{"compound": "Pt(001)/P4mm-BaTiO₃(001)/Pt(001) junction in short circuit", "system": "17 cation planes thick, ending in TiO2, at -2% biaxial strain, fcc Pt strained to fit the film, abrupt single-domain model, planes counted from the interface that the polarization points away from", "method": "r2SCAN+rVV10", "remark": "not checked against measurements", "out-of-plane polar cation–anion displacement in cation layer 1 [Å]": 0.08, "out-of-plane polar cation–anion displacement in cation layer 2 [Å]": 0.16, "out-of-plane polar cation–anion displacement in cation layer 3 [Å]": 0.17, "out-of-plane polar cation–anion displacement in cation layer 4 [Å]": 0.16, "out-of-plane polar cation–anion displacement in cation layer 5 [Å]": 0.17, "out-of-plane polar cation–anion displacement in cation layer 6 [Å]": 0.15}